Calculated properties

Formula	Symmetry	Case	Method	Remark	Surface energy [J/m2]
ZnCuLiTe2	R3m	(11-20)-oriented surface	r2SCAN	-	0.26
Ni4Si	I4/m	(121)-oriented surface, non-spin-polarized	r2SCAN	-	1.96
W3NiGa2C	Fd-3m	(111) surface, no spin	PBEsol	-	2.35
Hf4CaN6	P2/m	(001)-oriented surface	r2SCAN	may be polar	2.10
K3SbO	P3m1	(11-20)-oriented surface	r²SCAN+rVV10	-	0.26
Ga8Pd3Tb3	Imm2	(031)-oriented surface	r2SCAN	-	1.22
PbSc2O4	Pnma	(001) surface	r2SCAN	-	0.69
Bi3K4SbO12	R3	(10-10)-oriented surface	r2SCAN	may be polar	0.79
WMg3O6	R-3	(21-34)-oriented surface	r2SCAN	-	1.27
Tl3CsF4	Pm	(101)-oriented surface	r²SCAN+rVV10	-	0.25
AlRu6Ti3Si2	C2/m	(11-2)-oriented surface	r2SCAN	-	2.94
W2AlC	P63/mmc	(20-21) surface	r2SCAN	perhaps lowered by a distortion	2.09
Mo2Ba3O9	R-3c	(01-12)-oriented surface	r2SCAN	-	0.43
NaBa4AgAs2Te2	Pmmn	(001) surface	r²SCAN+rVV10	-	0.48
Pr3IrTe4	Cc	(100) surface	r²SCAN+rVV10	-	0.82
YCsSe2	R-3m	(10-17)-oriented surface	r²SCAN+rVV10	-	0.48
SnZr4B2N2	P3m1	(10-11)-oriented surface	r2SCAN	-	2.13
ReTi2	P-3m1	(01-12)-oriented surface	r2SCAN	-	2.48
Cu2Os5Hf6Li2Sb6	C2	(100)-oriented surface	r2SCAN	-	1.53
Zr3Re2OsSi2B	Amm2	(100) surface	r2SCAN	-	2.85
HfAgCsTe3	P21/m	(001)-oriented surface	r²SCAN+rVV10	-	0.36
V32N3	P2/m	(001)-oriented surface	r2SCAN	-	2.74
BZT (barium zinc tantalate)	-	(0001)-oriented surface	r2SCAN	may be polar	1.63
AlCa3LiAs2Se2	P2/m	(10-2)-oriented surface	r²SCAN+rVV10	may be polar	0.86
B7C4N7	Cc	(100)-oriented surface	r2SCAN	-	0.06
tau-Al2Co21B6	-	(111)-oriented surface	RPBE	-	2.11
Zr6ON2	Pnnm	(103)-oriented surface	r2SCAN	-	2.02
wulfenite (lead(II) molybdate)	-	(213)-oriented surface	r²SCAN+rVV10	-	0.49
BeZn2O3	Imm2	(132)-oriented surface	r2SCAN	-	1.17
Co2FeMn	P4/mmm	(110)-oriented surface	r2SCAN	-	2.55
RuCoP2	P21/m	(101)-oriented surface, non-spin-polarized	r2SCAN	-	1.54
Cr3V3C	Fd-3m	(311)-oriented surface, non-spin-polarized	r2SCAN	-	3.45